Formula, Symmetry, Case, measured, Functional, Result
Si4TaTi3, Pmmm, -, -, DFT-PBEsol, mass density 6.263 g/cm³; avg. NN distance r_NN 2.586 Å; lattice parameter a 3.557 Å; b 4.311 Å; length of lattice vector c 7.554 Å; mean distance between the tantalum site and the 12 closest atoms 2.762 Å
BaBi2Ca2, Cmc21, -, -, DFT-PBEsol, mass density 5.816 g/cm³; avg. NN distance r_NN 3.235 Å; lattice parameter a 5.221 Å; b 19.39 Å; length of lattice vector c 7.170 Å; average first-shell bond length around the Bi site 3.349 Å
O8Si3Ti, P-6m2, P-6m2 order with 50% unlike pairs, -, DFT-PBEsol, mass density 1.924 g/cm³; avg. NN distance r_NN 1.629 Å; lattice parameter a 5.377 Å; length of lattice vector c 17.93 Å
HfCrN2, P-6, -, -, DFT-PBE, mass density 9.765 g/cm³; avg. NN distance r_NN 1.980 Å; lattice parameter a 5.145 Å; length of lattice vector c 5.752 Å; average first-shell bond length around the Cr site 2.013 Å
ordered Mg0.375Zn0.625O, Pm, -, -, DFT-PBE, mass density 4.258 g/cm³; avg. NN distance r_NN 1.969 Å; lattice parameter a 5.582 Å; b 6.580 Å; length of lattice vector c 5.605 Å; conventional unit cell angle β 90.09 deg
AsIn5N4, Imm2, -, -, DFT-PBE, mass density 6.449 g/cm³; avg. NN distance r_NN 2.237 Å; lattice parameter a 3.661 Å; b 18.80 Å; length of lattice vector c 5.276 Å; mean distance between the nitrogen site and the 4 closest atoms 2.211 Å
TiVCr2C2, P4mm, -, -, DFT-PBEsol, mass density 6.162 g/cm³; avg. NN distance r_NN 1.952 Å; lattice parameter a 2.963 Å; length of lattice vector c 6.963 Å; mean distance between the vanadium site and the 5 closest atoms 2.079 Å
Co3Fe5Pt2, P4/mmm, -, -, DFT (LDA), mass density 12.16 g/cm³; avg. NN distance r_NN 2.441 Å; lattice parameter a 2.669 Å; length of lattice vector c 16.22 Å; mean distance between the platinum site and the 14 closest atoms 2.748 Å
Bi2FeGaO6, R3, -, -, DFT-PBE, mass density 8.242 g/cm³; avg. NN distance r_NN 2.026 Å; lattice parameter a 5.623 Å; length of lattice vector c 14.11 Å; mean distance between the gallium site and the 6 closest atoms 2.048 Å
Co3In2O2, R-3m, -, -, DFT-PBEsol, mass density 7.544 g/cm³; avg. NN distance r_NN 2.063 Å; lattice parameter a 5.098 Å; length of lattice vector c 12.86 Å; mean distance between the oxygen site and the 3 closest atoms 1.858 Å
AuSbSe2, P3m1, -, -, DFT-PBEsol, mass density 6.950 g/cm³; avg. NN distance r_NN 2.581 Å; lattice parameter a 4.637 Å; length of lattice vector c 6.117 Å; mean distance between the gold site and the 4 closest atoms 2.684 Å
BaCa2Sb2, P-3m1, -, -, DFT (LDA), mass density 4.188 g/cm³; avg. NN distance r_NN 3.179 Å; lattice parameter a 5.092 Å; length of lattice vector c 8.140 Å; mean distance between the antimony site and the 7 closest atoms 3.303 Å
ordered NbS0.75Se0.75Te0.5, P3m1, -, -, PBE+D3(BJ), mass density 6.272 g/cm³; avg. NN distance r_NN 2.570 Å; lattice parameter a 3.417 Å; length of lattice vector c 25.13 Å; mean distance between the niobium site and the 6 closest atoms 2.595 Å
Ga2Y, P6/mmm, -, "a = 4.217, c = 4.111 Å (AlB2 type)", DFT-r2SCAN, mass density 6.069 g/cm³; avg. NN distance r_NN 2.665 Å; lattice parameter a 4.173 Å; length of lattice vector c 4.143 Å; mean distance between the gallium site and the 3 closest atoms 2.409 Å
K5NaS3, P-62m, -, -, DFT-r2SCAN, mass density 1.782 g/cm³; avg. NN distance r_NN 2.959 Å; lattice parameter a 8.585 Å; length of lattice vector c 4.594 Å; average first-shell bond length around the S site 2.609 Å
CsNb2O7Sb, P4/mmm, -, -, DFT-PBEsol, mass density 5.476 g/cm³; avg. NN distance r_NN 2.097 Å; lattice parameter a 3.861 Å; length of lattice vector c 11.24 Å; mean distance between the antimony site and the 12 closest atoms 2.668 Å